Simulation summary

When LuNi [Pnma] is calculated with SOGGA, the DOS near EF (about ±0.2 eV) is 0.637 states/eV per atom. When neutral B_i in HfMgPt14 [P4/mmm] (32-atom cell, from the pure elements) is calculated with r2SCAN, the E_f is -0.4 eV. When S_Cl (site 2 of 3) in Cl3Rb [P-1] (1 in 18) is calculated with WC (remark: doubtful), the calculated widest band gap in the vicinity of the Fermi level is 0.807 eV. We ran r2SCAN-L on the GeS4Sc5(0 0 1) surface [I4/m] (10.4 Å film) and found that its DOS near EF (about ±0.2 eV) is 0.421 states/eV per atom. When In_Ta in TaAs (tantalum arsenide) [I4_1md] (1 in 18) is calculated with PET-OMat-S (machine-learned potential), the substitutional energy is 3.1 eV. When the (100) surface of BaAuAl2Ge [I4mm] (8.9 Å film) is calculated with r2SCAN+SOC, the vacuum work function is 3.5 eV. We ran HSE06 on neutral Au_Zn (site 3 of 4) in AuMg3Zn8 [Cm] (36-atom cell) and found that its DOS near EF (about ±0.4 eV) is 0.204 states/eV per atom. When neutral Vac_Sn (next to 6 S) in a sheet of ordered SnTe0.25S1.75 (36-atom cell) is calculated with AM05 (remark: doubtful), the E_vac − E_CBM is 5.4 eV. We ran HSE06 on neutral Co_i in CoO4SnZn [Imma] (28-atom cell) and found that its net spin magnetisation per cell is 13.78 Bohr magnetons and its maximum local spin moment is 2.631 Bohr magnetons. When S_N in MnCN2 (manganese carbodiimide) [R-3m] (1 in 16) is calculated with PBEsol (remark: doubtful: the moment doesn't fit the electron count, so bands are partly filled on this k-mesh), the net spin magnetisation per cell is 0.571 Bohr magnetons and the maximum local spin moment is 4.068 Bohr magnetons. When AuIrNb6 [Pm-3] is calculated with HSE06, the compression modulus is 222 GPa. When the C2UV(1 0 0) surface [Pnma] (5.5 Å film) is calculated with PBEsol+SOC, the calculated bandgap is 0.0 eV. When a neutral Ir vacancy in Sc3Ir2Sn [P4/mmm] (24-atom cell, from the pure elements) is calculated with PBEsol, the E_f is 2.4 eV. When Mn2PdPt [Pmmm] is calculated with MS1 (remark: not the ground state; doubtful: it includes the strain energy of another functional's geometry), the enthalpy of formation is -0.5 eV/atom. When TiNb2Cu12 [I4/m] is calculated with r2SCAN+rVV10 (remark: doubtful: it includes the strain energy of another functional's geometry), the NbCu4–TiCu4 mixing energy (I4/m endmembers as reference) is 4.170 meV/atom. We ran PBEsol on the CrMo2W(1 1 0) surface [P4/mmm] (4.3 Å film) and found that its DOS near EF (about ±0.2 eV) is 1.076 states/eV per atom. When the (0 0 1) face of LaSbO4 (lanthanum orthoantimonate) [I4_1/a] (11.6 Å film) is calculated with optB88-vdW, the ionization energy is 7.1 eV. When BrCaClH4O2 [Cm] is calculated with MACE-MPA-0 (machine-learned potential), the enthalpy of formation is -1.6 eV/atom. We ran PBEsol on the IrY5Zn4(1 1 0) surface [P4/mmm] (4.9 Å film) and found that its surface formation energy is 1.2 J/m². When ordered Ti2Ge0.5Si0.5 [P4/mcc] is calculated with HSE06, the DOS near EF (about ±0.4 eV) is 0.381 states/eV per atom. We ran BLYP on AlOSr3 [Pm-3m] and found that its mean atomic volume is 29 A^3/atom. We ran BEEF-vdW on the (0 0 1) face of FeCr2S4 (iron chromium sulfide) [C2/m] (15.3 Å film) and found that its magnetization M is 0.9 Bohr magnetons per atom. We ran vdW-DF on neutral Vac_Cs in AgCl6Cs2Ir [Fm-3m] (30-atom cell, from the pure elements) (remark: doubtful: it includes the strain energy of another functional's geometry) and found that its E_f is 5.0 eV. We ran PBEsol on InLa2Zn2 [P4/mbm] and found that its compression modulus is 57 GPa.